HSE06 run on CaPt₂Y, thin film exposing the (110) face, thickness ≈ 10 Å, indices referred to the ordered cell finished: density of states N(E) averaged over approximately EF ± 0.2 eV = 0.395 states/eV per atom
PBEsol+DMFT run on Cu₃Ni₈ [#12] finished: maximum dynamically screened moment of a d shell in the paramagnetic state = 0.306 μB, largest instantaneous d-shell magnetic moment = 1.029 μB, quasiparticle mass enhancement 1/Z = 2.190
optB88-vdW run on SeTa₂, freestanding sheet finished: work function φ = 3.90 eV
HSE06 run on chalcopyrite ZnSnP2 [I-42d], Pd substituting for Zn, 1 in 8 (remark: doubtful: it includes the strain energy of another functional's geometry) finished: energy of substitution = 1.27 eV
HSE12 run on AgCuInSc [#216], (110) surface plane, 6.9 Å slab finished: work function φ = 4.20 eV
HSE06 run on CrF₆K₂Na [#225], (110) surface plane, 5.8 Å slab finished: magnetic moment = 0.30 μB per atom
HSE06 run on Ge₂Sn [#74], (110) surface plane, H-terminated 9.9 Å slab finished: conduction band minimum below the vacuum level = 3.33 eV
evGW@r2SCAN run on BBaF₅ [#31], Ge-on-B substitution (Ge(B)), sublattice concentration 1/4 (remark: doubtful) finished: calculated width of the largest electronic gap close to EF = 5.933 eV
PBEsol run on CuO [#87], (100) surface plane, 3.4 Å slab finished: work function φ = 5.01 eV [measured: CuO (C2/c): work function = 5.34 eV (photoelectric threshold of semiconductor, surface possibly not fully clean)]
TM run on 1T-Ta2CS2 [P-3m1], sheet, 1 layer finished: work function φ = 5.37 eV
PBEsol run on TiCuGeSi [P4/nmm], (100) surface, 7.2 Å film finished: E_surf = 2.06 J/m^2
HSE06 run on MgSnP2O8 [C2/m], Si substituting for P, 1 in 6 finished: lattice constant a = 7.983 Å, unit-cell edge length b = 5.270 Å, c lattice constant = 6.552 Å, mean distance between the dopant and its 4 nearest neighbours = 1.627 Å, ΔV/V (per-atom volumes) = -0.413 %
r2SCAN+SOC run on Pd₄Ti [#87], (110) surface plane, 13.1 Å slab finished: work function φ = 4.38 eV
HSE12 run on AlAsB₂P₂ [#119], (100) surface plane, 6.9 Å slab finished: VBM depth below vacuum = 5.16 eV
LDA run on AgTi₂ [#139], Bi-on-Ag substitution (Bi(Ag)), sublattice concentration 1/9 (remark: doubtful: it includes the strain energy of another functional's geometry) finished: energy of substitution = 0.11 eV
MACE-MPA-0 (machine-learned potential) run on B₂Fe₄Nb [#65] (remark: doubtful: it relaxed to a cell whose proportions differ from the given one's by over 8%; without LO-TO splitting) finished: highest phonon wavenumber at q = 0 (without LO–TO splitting) = 666 cm^-1
HSE06 run on CoIr₂Ni, thin film exposing the (100) face, ~7 Å thick finished: calculated band gap Eg = 0.00 eV
r2SCAN+D3(BJ) run on Hf3TiSe8 [R-3m], sheet, 1 layer finished: conduction band minimum below the vacuum level = 5.25 eV
r2SCAN run on AuLa₅ [#123], Zr-on-La substitution (Zr(La)) (next to 12 La), sublattice concentration 1/20 finished: lattice constant a = 3.818 Å, c lattice constant = 13.46 Å, mean distance between the dopant and its 12 nearest neighbours = 3.570 Å, ΔV/V (per-atom volumes) = -1.881 %
mBEEF run on Ag₄AlAu [#65], (010) surface plane, 12.5 Å slab (remark: doubtful) finished: work function φ = 4.33 eV
TASK run on Ag₅Au₄ [#139], (110) surface plane, 12.2 Å slab finished: work function φ = 4.25 eV
r2SCAN+D4 run on Ga2SeS, I substituting for Se in a sheet, 1 in 8 finished: total spin moment per cell = 1 μB, maximum atom-resolved spin moment = 0.129 μB
r2SCAN+SOC run on Ga₃Nb₄V [#140] (remark: doubtful: it includes the strain energy of another functional's geometry) finished: formation energy from the elements = -0.40 eV/atom
PBEsol run on Sc₂TiZn₆ [#191], (101̄0) surface plane, 6.4 Å slab finished: magnetic moment = 0.00 μB per atom
optB88-vdW run on Nb₆PdV [#139], (100) surface plane, 6.9 Å slab finished: calculated band gap Eg = 0.00 eV
r2SCAN+SOC run on Al₅Pt₄Rh [#83], (110) surface plane, 19.1 Å slab finished: work function φ = 4.47 eV
LDA run on Ga [#63], (110) surface plane, 7.9 Å slab (remark: doubtful) finished: work function φ = 4.00 eV [measured: Ga (Cmce): work function = 4.19 eV]
HSE06 run on 2H-MoSe₂ [#194], Pt-on-Mo substitution (Pt(Mo)), sublattice concentration 1/8 finished: calculated width of the largest electronic gap close to EF = 0.558 eV, calculated electronic gap between occupied and empty levels = 0.558 eV [measured: undoped MoSe2 (2H, P63/mmc): band gap = 1.09 eV (bulk)]
r2SCAN run on N₄Ta₃V [#187], (112̄0) surface plane, 4.3 Å slab finished: work function φ = 4.11 eV
PBEsol run on Ge₂Ru₆Si [#189] finished: volume = 13.4 Å^3/atom
PET-OMat-S (machine-learned potential) run on As₃BGa₂ [#119], neutral Ga vacancy (V(Ga)), 54 atoms per supercell, pure elements as reference finished: formation energy = 1.87 eV
r2SCAN run on BiCu₃Sn₂ [#194], Sb-on-Sn substitution (Sb(Sn)), sublattice concentration 1/12 finished: density of states N(E) averaged over approximately EF ± 0.4 eV = 0.389 states/eV per atom